First-principles data

SnSrTi2O6 (No. 38) by HSE06 => calculated lowest direct band-gap energy E_dir 2.994 eV